## Sr2MgIr4Sn3 in P-4m2
DFT (r2SCAN) results
bare conduction-electron plasma energy E_p: 3.47 eV
lowest unscreened intraband plasma energy over electric-field directions: 3.28 eV
lowest bulk plasmon energy: 13.68 eV
localized surface plasmon resonance quality factor −ε_1/ε_2 at 633 nm: 0.10
solar absorptance α_s (opaque): 43 %
T_vis of a 10 nm film: 27 %

## InGaRhS4 in Imma
DFT (r2SCAN) results
bare conduction-electron plasma energy E_p: 2.30 eV
lowest unscreened intraband plasma energy over electric-field directions: 1.98 eV
lowest bulk plasmon energy: 18.04 eV
solar absorptance α_s (opaque): 68 %
T_vis of a 10 nm film: 59 %
spectral width of the hyperbolic regime: 0.00 eV

## SrLa2Mg9 in R-3m
DFT (r2SCAN) results
bare conduction-electron plasma energy E_p: 3.09 eV
lowest unscreened intraband plasma energy over electric-field directions: 3.03 eV
lowest bulk plasmon energy: 10.25 eV
localized surface plasmon resonance quality factor −ε_1/ε_2 at 633 nm: 0.88
solar absorptance α_s (opaque): 31 %
T_vis of a 10 nm film: 30 %

## YRh2Sb in P21/m
DFT (r2SCAN) results
bare conduction-electron plasma energy E_p: 4.01 eV
lowest unscreened intraband plasma energy over electric-field directions: 2.64 eV
lowest bulk plasmon energy: 13.11 eV
solar absorptance α_s (opaque): 48 %
T_vis of a 10 nm film: 29 %
spectral width of the hyperbolic regime: 0.00 eV

## Sr2Pd5Sb2 in P4/mmm
DFT (r2SCAN) results
bare conduction-electron plasma energy E_p: 4.68 eV
lowest unscreened intraband plasma energy over electric-field directions: 4.58 eV
lowest bulk plasmon energy: 11.33 eV
solar absorptance α_s (opaque): 46 %
T_vis of a 10 nm film: 33 %
spectral width of the hyperbolic regime: 0.00 eV

## ZrCoCuAl in F-43m
DFT (r2SCAN) results
bare conduction-electron plasma energy E_p: 2.04 eV
lowest bulk plasmon energy: 15.47 eV
solar absorptance α_s (opaque): 46 %
T_vis of a 10 nm film: 30 %
⟨ε_2^inter⟩ (800–2500 nm): 41

## SrBi3 in Immm
r2SCAN+rVV10 results
bare conduction-electron plasma energy E_p: 5.32 eV
lowest unscreened intraband plasma energy over electric-field directions: 3.26 eV
lowest bulk plasmon energy: 13.11 eV
localized surface plasmon resonance quality factor −ε_1/ε_2 at 633 nm: 0.44
solar absorptance α_s (opaque): 33 %
T_vis of a 10 nm film: 21 %

## EuSn in Cmcm
DFT (r2SCAN) results
bare conduction-electron plasma energy E_p: 2.43 eV
lowest unscreened intraband plasma energy over electric-field directions: 1.83 eV
lowest bulk plasmon energy: 11.86 eV
solar absorptance α_s (opaque): 60 %
T_vis of a 10 nm film: 31 %
spectral width of the hyperbolic regime: 0.00 eV

## CaZn2Ge2 in C2/m
DFT (r2SCAN) results
bare conduction-electron plasma energy E_p: 1.85 eV
lowest unscreened intraband plasma energy over electric-field directions: 1.68 eV
lowest bulk plasmon energy: 14.33 eV
solar absorptance α_s (opaque): 45 %
T_vis of a 10 nm film: 16 %
spectral width of the hyperbolic regime: 0.00 eV

## Ba2Pt5Ag5 in Pmmm
DFT (r2SCAN) results
bare conduction-electron plasma energy E_p: 3.87 eV
lowest unscreened intraband plasma energy over electric-field directions: 3.46 eV
lowest bulk plasmon energy: 23.20 eV
solar absorptance α_s (opaque): 46 %
T_vis of a 10 nm film: 22 %
spectral width of the hyperbolic regime: 0.00 eV

## ScNbCo2 in P4/mmm
DFT (r2SCAN) results
bare conduction-electron plasma energy E_p: 3.64 eV
lowest unscreened intraband plasma energy over electric-field directions: 2.81 eV
lowest bulk plasmon energy: 14.56 eV
solar absorptance α_s (opaque): 48 %
T_vis of a 10 nm film: 19 %
spectral width of the hyperbolic regime: 0.00 eV

## CaMg2Au in Cmcm
DFT (r2SCAN) results
bare conduction-electron plasma energy E_p: 4.71 eV
lowest unscreened intraband plasma energy over electric-field directions: 3.95 eV
lowest bulk plasmon energy: 9.20 eV
localized surface plasmon resonance quality factor −ε_1/ε_2 at 633 nm: 0.86
solar absorptance α_s (opaque): 27 %
T_vis of a 10 nm film: 34 %

## CaScAuZn in P4mm
DFT (r2SCAN) results
bare conduction-electron plasma energy E_p: 4.38 eV
lowest unscreened intraband plasma energy over electric-field directions: 3.34 eV
lowest bulk plasmon energy: 11.96 eV
localized surface plasmon resonance quality factor −ε_1/ε_2 at 633 nm: 0.54
solar absorptance α_s (opaque): 39 %
T_vis of a 10 nm film: 43 %

## YbGa6 in P4/nbm
DFT (r2SCAN) results
bare conduction-electron plasma energy E_p: 4.59 eV
lowest unscreened intraband plasma energy over electric-field directions: 2.90 eV
lowest bulk plasmon energy: 13.87 eV
solar absorptance α_s (opaque): 37 %
T_vis of a 10 nm film: 13 %
spectral width of the hyperbolic regime: 0.00 eV

## Sr2PdGa2 in C2/m
DFT (r2SCAN) results
bare conduction-electron plasma energy E_p: 3.25 eV
lowest unscreened intraband plasma energy over electric-field directions: 1.83 eV
lowest bulk plasmon energy: 11.43 eV
localized surface plasmon resonance quality factor −ε_1/ε_2 at 633 nm: 0.58
solar absorptance α_s (opaque): 38 %
T_vis of a 10 nm film: 38 %

## Pd6Cu5Sn in Cmmm
DFT (r2SCAN) results
bare conduction-electron plasma energy E_p: 4.70 eV
lowest unscreened intraband plasma energy over electric-field directions: 4.54 eV
localized surface plasmon resonance quality factor −ε_1/ε_2 at 633 nm: 0.55
solar absorptance α_s (opaque): 35 %
T_vis of a 10 nm film: 29 %
spectral width of the hyperbolic regime: 0.00 eV

## Sc4Bi2SbSe in P2/m
r2SCAN+rVV10 results
bare conduction-electron plasma energy E_p: 3.34 eV
lowest unscreened intraband plasma energy over electric-field directions: 3.20 eV
lowest bulk plasmon energy: 15.93 eV
solar absorptance α_s (opaque): 58 %
T_vis of a 10 nm film: 32 %
spectral width of the hyperbolic regime: 0.00 eV

## ZrPdZn4 in P6/mmm
DFT (r2SCAN) results
bare conduction-electron plasma energy E_p: 4.42 eV
lowest unscreened intraband plasma energy over electric-field directions: 4.23 eV
lowest bulk plasmon energy: 14.25 eV
solar absorptance α_s (opaque): 42 %
T_vis of a 10 nm film: 32 %
spectral width of the hyperbolic regime: 0.00 eV

## SrPd4Ge in C2/m
DFT (r2SCAN) results
bare conduction-electron plasma energy E_p: 3.28 eV
lowest unscreened intraband plasma energy over electric-field directions: 2.90 eV
localized surface plasmon resonance quality factor −ε_1/ε_2 at 633 nm: 0.29
solar absorptance α_s (opaque): 41 %
T_vis of a 10 nm film: 33 %
spectral width of the hyperbolic regime: 0.00 eV

## CaZnIn4 in Cmcm
DFT (r2SCAN) results
bare conduction-electron plasma energy E_p: 5.30 eV
lowest unscreened intraband plasma energy over electric-field directions: 5.07 eV
lowest bulk plasmon energy: 11.33 eV
localized surface plasmon resonance quality factor −ε_1/ε_2 at 633 nm: 0.83
solar absorptance α_s (opaque): 23 %
T_vis of a 10 nm film: 15 %

## La4SiPS2 in P2/m
r2SCAN+rVV10 results
bare conduction-electron plasma energy E_p: 3.30 eV
lowest bulk plasmon energy: 11.87 eV
solar absorptance α_s (opaque): 66 %
T_vis of a 10 nm film: 56 %
spectral width of the hyperbolic regime: 0.00 eV
⟨ε_2^inter⟩ (800–2500 nm): 4.8

## Mg8AgAu2 in C2/m
DFT (r2SCAN) results
bare conduction-electron plasma energy E_p: 5.77 eV
lowest unscreened intraband plasma energy over electric-field directions: 4.89 eV
lowest bulk plasmon energy: 10.21 eV
localized surface plasmon resonance quality factor −ε_1/ε_2 at 633 nm: 1.8
solar absorptance α_s (opaque): 17 %
T_vis of a 10 nm film: 26 %

## Bi5Se5S2 in C2/m
r2SCAN+rVV10 results
bare conduction-electron plasma energy E_p: 2.80 eV
lowest unscreened intraband plasma energy over electric-field directions: 1.21 eV
lowest bulk plasmon energy: 1.23 eV
energy width of the transparent range above the plasmon: 0.00 eV
solar absorptance α_s (opaque): 55 %
T_vis of a 10 nm film: 20 %

## La3RuPt2 in P4/mmm
DFT (r2SCAN) results
bare conduction-electron plasma energy E_p: 4.13 eV
lowest unscreened intraband plasma energy over electric-field directions: 3.80 eV
lowest bulk plasmon energy: 11.30 eV
solar absorptance α_s (opaque): 43 %
T_vis of a 10 nm film: 21 %
spectral width of the hyperbolic regime: 0.00 eV

## Y3Mg9Ag2 in Immm
DFT (r2SCAN) results
bare conduction-electron plasma energy E_p: 3.45 eV
lowest unscreened intraband plasma energy over electric-field directions: 3.22 eV
lowest bulk plasmon energy: 11.41 eV
localized surface plasmon resonance quality factor −ε_1/ε_2 at 633 nm: 0.66
solar absorptance α_s (opaque): 32 %
T_vis of a 10 nm film: 34 %

## Ba5Ge3 in P4/ncc
DFT (r2SCAN) results
bare conduction-electron plasma energy E_p: 0.78 eV
lowest unscreened intraband plasma energy over electric-field directions: 0.63 eV
lowest bulk plasmon energy: 9.27 eV
solar absorptance α_s (opaque): 58 %
T_vis of a 10 nm film: 30 %
spectral width of the hyperbolic regime: 0.00 eV

## CsK2CeBr8 in P2/m
r2SCAN+rVV10 results
bare conduction-electron plasma energy E_p: 2.06 eV
lowest unscreened intraband plasma energy over electric-field directions: 0.00 eV
lowest bulk plasmon energy: 1.63 eV
interband absorption onset energy: 1.74 eV
energy width of the transparent range above the plasmon: 0.10 eV
solar absorptance α_s (opaque): 77 %

## CaYGa in Cmcm
DFT (r2SCAN) results
bare conduction-electron plasma energy E_p: 2.74 eV
lowest unscreened intraband plasma energy over electric-field directions: 2.05 eV
lowest bulk plasmon energy: 12.01 eV
localized surface plasmon resonance quality factor −ε_1/ε_2 at 633 nm: 0.02
solar absorptance α_s (opaque): 47 %
T_vis of a 10 nm film: 37 %

## Ca7Mg in Fm-3m
DFT (r2SCAN) results
bare conduction-electron plasma energy E_p: 4.12 eV
lowest bulk plasmon energy: 4.24 eV
energy width of the transparent range above the plasmon: 0.00 eV
localized surface plasmon resonance quality factor −ε_1/ε_2 at 633 nm: 2.2
solar absorptance α_s (opaque): 24 %
T_vis of a 10 nm film: 62 %

## Ba2Ir2Ge2B in C2/m
DFT (r2SCAN) results
bare conduction-electron plasma energy E_p: 3.07 eV
lowest unscreened intraband plasma energy over electric-field directions: 1.79 eV
lowest bulk plasmon energy: 11.91 eV
solar absorptance α_s (opaque): 58 %
T_vis of a 10 nm film: 41 %
spectral width of the hyperbolic regime: 0.20 eV

## CaPd7 in Fm-3m
DFT (r2SCAN) results
bare conduction-electron plasma energy E_p: 4.86 eV
lowest bulk plasmon energy: 8.66 eV
localized surface plasmon resonance quality factor −ε_1/ε_2 at 633 nm: 0.54
solar absorptance α_s (opaque): 31 %
T_vis of a 10 nm film: 29 %
⟨ε_2^inter⟩ (800–2500 nm): 47

## ScHfZr4 in Immm
DFT (r2SCAN) results
bare conduction-electron plasma energy E_p: 3.16 eV
lowest unscreened intraband plasma energy over electric-field directions: 2.22 eV
lowest bulk plasmon energy: 7.76 eV
solar absorptance α_s (opaque): 41 %
T_vis of a 10 nm film: 18 %
spectral width of the hyperbolic regime: 0.00 eV